Computed values

Ti12Al4C9 in C2/m by r2SCAN => bulk modulus 186 GPa